First-principles data

Crystal; System; Method; Remark; Result
Br/Si(100)-(2×1) (two Br per dimer, one on each atom); one impact of a neutral 15 eV Ar atom, incident along the normal, aimed at a point 0.1 Å from the highest atom, which is Br, on a line that passes 0.10 Å from Br 2.1 Å above the top and 0.70 Å from Si at the top, slab at 0 K, depths below the host's highest atom, negative above it; r2SCAN molecular dynamics; one trajectory, not a mean; "substrate kinetic energy Ek at 1.3 fs 0.00 eV; substrate kinetic energy Ek at 8.9 fs 0.00 eV; substrate kinetic energy Ek at 16.6 fs 0.01 eV; substrate kinetic energy Ek at 24.8 fs 0.23 eV; substrate kinetic energy Ek at 33 fs 3.56 eV; substrate kinetic energy Ek at 48.1 fs 9.70 eV"
wurtzite Al₀.₇₅Sc₀.₂₅N carrying Hf on the cation sublattice at 4.17% site occupancy and C on the anion sublattice at 4.17% site occupancy; stress-free, one quasi-random Al34Sc12Hf2C2N46 cell, single domain; DFT-PBEsol; not checked against measurements; "stress-form piezoelectric constant (e33) 2.70 C/m2; stress-form piezoelectric constant (e31) -0.80 C/m2; stress-form piezoelectric constant (e15) -0.24 C/m2; effective e31 of a clamped film -2.53 C/m2"